Sr2TiTaO6 (P4/mmm), Hf substituting for Ti, 1 in 4; revPBE; density of states within about 0.4 eV of the Fermi energy 0.203 states/eV per atom
In2AlP3 (P-3m1); GGA-PBE; density of states within about 0.4 eV of the Fermi energy 0.423 states/eV per atom
tetragonal Ti₃Nb₂N₅ (#139), P-on-N substitution (P_N) (next to 6 Ti), dopant: P, 10%; GGA-PBEsol; density of states within about 0.4 eV of the Fermi energy 0.444 states/eV per atom
Ru3IrO8 (Pmmm); PW91; density of states within about 0.4 eV of the Fermi energy 0.593 states/eV per atom